Formula, Case, Theory, Remark, ¹⁷O QCC (C_Q) [MHz], Quadrupole asymmetry parameter η
amorphous InGaZnO₄, "O atom (bonded to 3 Ga; 3.19 Å from the defect) at an O vacancy (charge 0; the missing O was bonded to 2 In and 1 Zn; nearest metals Zn at 1.7 Å, In at 1.8 Å, In at 2.2 Å, Zn at 2.7 Å and Zn at 3.1 Å)", r²SCAN, such values missed their lab check; a learned potential made the glass, 3.81, 0.16